Formula; Symmetry; Case; Method; Atomic volume [Å3/atom]
BeTe; P-3m1; -; r²SCAN+rVV10; 23.7
titanium(II) bromide (TiBr₂); R3m, rhombohedral; -; optB88-vdW; 23.3
Cu₂V₃; I4/mmm, tetragonal; at 6 GPa; LDA; 11.7
RuIr; P-6m2; -; LDA; 13.5
ordered BeTe₀.₇₅Se₀.₂₅; Amm2, orthorhombic; +2% biaxial strain in the (010) plane; PBEsol; 22.2
Au₂SiTe₄Zn; I-4, tetragonal; -; optB88-vdW; 30.7
CaPtRuSi₂; I-4m2, tetragonal; -; MACE-MPA-0 (machine-learned potential); 17.1
PbMgSnTe3; Imm2; -; MACE-MPA-0 (machine-learned potential); 31.8